DFT results

BrClSb<sub>2</sub>Se<sub>2</sub> [Cm] | PBEsol+D3(BJ) (remark: doubtful: it includes the strain energy of another functional's geometry) | enthalpy of mixing ΔH<sub>mix</sub> from the P63mc end members SbSeCl and SbSeBr: 1.916 meV/atom